Simulation summary

Within RPBE, C on B's site next to a vacancy of N in h-BN in P63/mmc (at the measured lattice, charge 0, Cs symmetry) is found to have an average C–N bond length over 2 bonds to the defect C of 1.391 Å.